Computed values

- Zn2SnO4 (P4122) with Cl on 6.25% of the O sites (3.1×10²¹ cm⁻³), periodic array of neutral dopants, site beside 3 Zn and 1 Sn, at the undoped r2SCAN lattice, no spin-orbit coupling: r2SCAN (remark: not checked against measurements) height of the Fermi level above the conduction band bottom in the undoped crystal with the same free-electron density and a uniform neutralising background 1.935 eV